Simulation summary

formula & system & method & remark & quadrupole coupling C_Q of ¹⁷O [MHz] \\
\hline
amorphous GaZnO_x (Ga/Zn = 5/1) & O atom (bonded to 3 Ga at 1.86 to 1.87 Å), pristine, quenched model 8 & LAK on r²SCAN geometries & such values missed their lab check; a learned potential made the glass & 4.73 \\